Formula  Case  Method  Remark  Binding energy (positive if they attract) (Mg_Hf(0) + S_O(+6) → Mg_Hf–S_O(+6)) [eV]
m-HfO2  magnesium–sulfur defect pair (Mg_Hf–S_O)  PBE0  Mg_Hf–S_O(+6) may not be converged; the host may rearrange around S_O(+6); S_O(+6) may not be converged  3.60